Simulation summary

crystal  space group  theory  theoretical band gap [eV]
SnClI  Pnma  r²SCAN+rVV10  2.73